Compound, Symmetry, Method, Total magnetic moment per atom [Bohr magnetons per atom]
ordered CrAs0.5Sb0.5, "P-6m2, No. 187", BLYP, 1.38